First-principles data

Cd6S2SeTe3 (Cm); OFR2; calculated band-gap energy 0.6 eV
Zr5Sc3Fe2Co6 (C2); r2SCAN; mass density 6.841 g/cm3; average distance from each atom to its closest neighbor 2.731 angstrom; cell length a 6.356 angstrom; b-axis lattice constant 12.69 angstrom; c lattice constant 6.355 angstrom; β (conventional cell) 90.12 deg
Fe2Co3 (I4/mmm), Ir substituting for Co (8-fold site), 1 in 15; MACE-MPA-0 (machine-learned potential); substitutional energy 0.3 eV
ordered GaSe0.5S0.5 (Cm), ultrathin sheet, 2 ML; rVV10; cleavage energy 0.3 J m-2
WRhPt3Ni (Cmcm), (110) slab, 8.1 Å thick layer; HSE06 (remark: doubtful: it includes the strain energy of another functional's geometry); surface energy γ 1.7 J m-2
Sc5AsTe5 (C2/m), (100) surface, 6.0 Å film; HSE06 (remark: doubtful: it includes the strain energy of another functional's geometry); surface energy γ 1.0 J m-2
PtCuZn3 (C2/c), (001) slab, 4.3 Å thick layer; AM05; vacuum work function 4.4 eV
Ba2BiTaO6 (C2/m), As substituting for Bi, 1 in 4; PBEsol; substitutional energy 0.0 eV
MgSnFeF6 (C2); HSE06; minimum nearest-neighbour distance 1.970 angstrom
HfRh6Sn (P4/mmm); r2SCAN; DOS near EF (about ±0.4 eV) 0.845 states/eV per atom
Ag3AsS4 (I-42m); r2SCAN; cell length a 5.726 angstrom; c lattice constant 11.10 angstrom
chalcopyrite GaAlAs2 (I-42d), (110) surface, 18.0 Å film; HSE06; electron affinity (EA) 4.0 eV
MoP2 (Cmc21), point defect Ag_Mo, substitution level 1/12; rev-vdW-DF2; DOS near EF (about ±0.4 eV) 0.239 states/eV per atom
Ge6SiC (P1), neutral point defect V_Ge (site 6 of 6), 32-atom supercell, referenced to the pure elements; BEEF-vdW (remark: doubtful: it includes the strain energy of another functional's geometry); E_f 0.3 eV
ZnGa2SiAs4 (I-42m); TASK; conduction-band effective mass 0.17 m0
Sr3Al2Si2 (Immm); LDA; DOS near EF (about ±0.4 eV) 0.367 states/eV per atom
rhombohedral Sb2Te3, point defect Cr_Sb, substitution level 1/14; TASK; calculated E_gap (HOMO-LUMO) 0.058 eV
Gd2Si2O7 (P21/c), neutral point defect V_O (site 3 of 4), 44-site supercell; PBEsol; cell spin magnetic moment 56 μB; maximum local spin moment 6.861 μB
BaScCuS3 (Cmcm), As substituting for S (6-fold site), 1 in 18; PBEsol; substitutional energy 2.6 eV
Mg8La (I4/mmm), (110) surface, 6.8 Å film; LDA; DOS near EF (about ±0.2 eV) 0.601 states/eV per atom
TlHfS2Cl (P21/m), (100) slab, 16.0 Å thick layer; HSE06; surface energy γ 0.1 J m-2
Ti3Rh (Cmcm); PBEsol; calculated band-gap energy 0.0 eV
MgSnO2 (Pmm2), ultrathin sheet, 1-layer; r2SCAN+rVV10; cleavage energy 0.3 J m-2
Rb4SSe (R-3m), Sr substituting for Rb (10-fold site), 1 in 16; PBEsol (remark: doubtful); cell spin magnetic moment 0.250 μB; maximum local spin moment 0.024 μB
ordered Hg0.5Zn0.5S (Cm), (010) slab, 3.9 Å thick layer; GAM; electron affinity (EA) 3.8 eV
Ti (R-3m), (11-20) slab, 4.3 Å thick layer; EAM (force field); surface energy γ 1.5 J m-2 [experiment: Ti (P63/mmc): mean surface energy = 1.7 J/m²]
Cu3Ga3S2O4 (P-1); r2SCAN (remark: doubtful: it includes the strain energy of another functional's geometry); formation energy -1.1 eV/atom
CaYPd6 (P-6m2), neutral point defect V_Pd (site 1 of 2), 24-site supercell; r2SCAN; mean outward displacement of first-shell atoms from the defect site -0.011 angstrom; largest displacement magnitude among host-lattice atoms 0.098 angstrom
Y2Rh3Si (P63/mmc), neutral point defect V_Rh, 36-atom supercell, referenced to the pure elements; PET-OMat-S (machine-learned potential); E_f 2.4 eV
TlCdZrF7 (Cmcm), neutral point defect V_F (site 4 of 4), 40-atom supercell, referenced to the pure elements; PBEsol (remark: doubtful: a label or description may not fit the structure that was computed); E_f 5.2 eV
Ca8Al11NiO26 (P-4); DD-RSH-CAM; calculated widest band gap in the vicinity of the Fermi level 7.476 eV; calculated E_gap (HOMO-LUMO) 7.476 eV; maximum local spin moment 2.444 μB
Bi2Ge3O9 (P63/m), Si substituting for Bi, 1 in 4; LDA+U; cell spin magnetic moment 0.999 μB; maximum local spin moment 0.299 μB